| formula | space group | theory | shear modulus μ [GPa] | Young's modulus [GPa] | observed |
|---|---|---|---|---|---|
| calcium iridate | Pnma | r2SCAN meta-GGA | 72 | 191 | - |
| orthoferrite SmFeO3 | Pnma | r2SCAN+U | 88 | 228 | - |
| Cd2Si2AsP3 | C2 | r2SCAN meta-GGA | 40 | 104 | - |
| Pd4Cu5Al | P-1 | r2SCAN meta-GGA | 55 | 148 | - |
| antiperovskite InHo3N | - | r2SCAN meta-GGA | 74 | 177 | - |
| Ca2Cr2O5 | Ima2 | r2SCAN+U | 66 | 171 | - |
| TiNiLiO4 | C2/c | r2SCAN+U | 68 | 174 | - |
| AgCu7 | Fm-3m | r2SCAN meta-GGA | 45 | 122 | - |
| MnCrP2O8 | P21/m | r2SCAN+U | 51 | 125 | - |
| Al3Co4Fe | P4/mmm | r2SCAN meta-GGA | 128 | 315 | - |
| Ag2YLiSb2 | P-3m1 | r2SCAN meta-GGA | 24 | 64 | - |
| Zn3Sb2 | C2/m | r2SCAN meta-GGA | 22 | 55 | - |
| CdZn4Se4S | Imm2 | r2SCAN+rVV10 | 27 | 70 | - |
| SnHf3N | Cmcm | DFT (PBEsol) | 59 | 156 | - |
| La8Ge5Te | I-4 | DFT (PBEsol) | 28 | 72 | - |
| ZnS | R3m | r2SCAN meta-GGA | 36 | 93 | ZnS (cubic, F-43m): shear modulus = 33 GPa (polycrystal, 293 K, isotropic average from single-crystal data); ZnS (zincblende, F-43m): Young's modulus = 75 GPa |
| Ba2CuOsO6 | I4/mmm | r2SCAN meta-GGA | 50 | 133 | - |
| V3Ti2C4 | C2/m | r2SCAN meta-GGA | 159 | 389 | - |
| Nb2AsS10 | P21212 | r2SCAN+D4 | 10 | 25 | - |
| In3PTe3 | Cc | r2SCAN meta-GGA | 19 | 48 | - |
| barium dititanate | C2 | r2SCAN+rVV10 | 74 | 187 | - |
| MnTaGe | P-62m | r2SCAN meta-GGA | 94 | 236 | - |
| U2Tc | Cmmm | r2SCAN meta-GGA | 44 | 120 | - |
| RhMg2Sc2 | I4/mmm | r2SCAN meta-GGA | 31 | 81 | - |